Computed values

compound	symmetry	functional	remark	result
GaAl4As3Sb2	R3m	DFT-LDA	-	calculated band gap 0.60 eV
BaMgSF2	P4mm	HSE06+BSE	-	binding energy of the lowest zero-momentum exciton 0.436 eV; optical gap (lowest bright exciton) 4.040 eV; 589 nm refractive index with excitonic contributions included 2.002
monoclinic AlIn2Ir2	C2/m	HSE12s+SOC	-	average volume per atom 17.5 Å^3/atom
tetragonal NbTi3Zn2	P4/mmm	HSE06 hybrid DFT	without LO-TO splitting	highest phonon wavenumber at q = 0 (without LO–TO splitting) 265 cm-1
rhombohedral Cd2HgMgS4	R3m	PET-OMat-S (machine-learned potential)	-	softest optical mode frequency at q = 0 (negative if unstable) 27.11 cm-1
trigonal CdMg2O6Zn3	P3m1	RPA@r2SCAN	-	heat of formation -2.03 eV/atom
orthorhombic Br3CsPb	Cmcm	r2SCAN meta-GGA	-	maximum first-shell Br–neighbour separation r_max 3.066 angstrom
monoclinic Ag2S2SiTe2Zn	C2	HSE06 hybrid DFT	-	heat of formation -0.41 eV/atom